r2SCAN ΔSCF run on 4H-SiC (space group No. 186), Ti–S complex (Ti_Si–S_C), 4H polytype, charge +2, on the C site with 4 Si at 1.89 Å and the Si site with 4 C at 1.88 to 1.89 Å, atom: Ti with 4 C at 1.97 to 2.25 Å, 1 S at 2.46 Å and 3 Si at 2.62 Å, part of the defect (remark: such values missed their lab check, which had only other elements) finished: Ti 2p core-level binding energy shift relative to substitutional Ti on the Si site in charge state 0 = 0.64 eV, initial-state contribution to the Ti 2p core-level shift relative to substitutional Ti on the Si site in charge state 0 = 0.71 eV, final-state relaxation contribution to the Ti 2p BE shift (reference: Ti on the Si sublattice at charge 0) = -0.07 eV
PBEsol ΔSCF on r2SCAN geometries run on monoclinic HfO2(010) between TiN(001) electrodes with 7.5 more O per nm², Ti atom (bonded to 6 N at 1.96 to 2.34 Å; bonded to the added N; 0.3 Å into the electrode from the electrode's outer plane) at N on O's site (1.5 Å into the monoclinic HfO2(010) from the electrode's outer plane) in a stack (remark: atoms' shifts narrowly missed their lab check; one small model of the interface; includes a wider rearrangement of the stack) finished: EB(Ti 2p, with defect) − EB(Ti 2p, same atom without defect) = -0.57 eV, contribution of initial-state effects to the titanium 2p XPS shift compared with the same atom without the defect = -0.47 eV, Ti 2p chemical shift due to final-state effects, relative to the same atom in the defect-free system = -0.10 eV
HSE06 ΔSCF on r2SCAN geometries run on rutile (TiO2), vacancy–Al complex (V_O–Al_Ti), charge +1, atom: Ti with 5 O at 1.77 to 1.97 Å, 2.2 Å from the defect (remark: such values missed their lab check, which had only other elements) finished: ΔEB(Ti 2p) relative to the perfect crystal = -0.33 eV
PBEsol ΔSCF on r2SCAN geometries run on beta-Si3N4, Ti–C complex (Ti_Si–C_Si), charge -2, atom: Ti with 4 N at 1.91 to 2.03 Å and 1 C at 2.19 Å, part of the defect (remark: such values missed their lab check, which had only other elements; the ground state's spin is unsure) finished: Ti 2p core-level binding energy shift relative to substitutional Ti on the Si site in charge state 0 = -1.90 eV